DFT results

ThRu3C in Pm-3m, no spin; r2SCAN; theoretical density 12.18 g/cm3; cohesive energy 6.79 eV per atom; D(E$_{F}$) 0.38 per eV per atom
orthorhombic BaFe$_{2}$O$_{4}$ in Fmmm; r2SCAN; enthalpy of formation -2.0 eV per atom